* Sb2SSeI2 (space group No. 11), Pb substitutional on Sb (Pb(Sb)) (5-fold site), 12.5% Pb: r2SCAN+rVV10 calculated largest gap near EF 1.516 eV, calculated HOMO-LUMO gap 0.000 eV
* AgCl, thin film exposing the (001) face, about 11 Å thick: HSE06@PBE calculated lowest direct bandgap 3.767 eV